Compound, Space group, Case, Theory, Result
LaRhSn2, Cmcm, "(001) surface, ending in LaRhSn2 over LaRhSn2", r2SCAN meta-GGA, outer atoms move out from slab middle (La) -0.29 Å; outer atoms move out from slab middle (Rh) -0.18 Å; outer atoms move out from slab middle (Sn) 0.15 Å
(001)-oriented CuHgSCl surface, Pmma, "top layer Cl, then Cu2Hg", r2SCAN+rVV10, surface energy 0.36 J/m²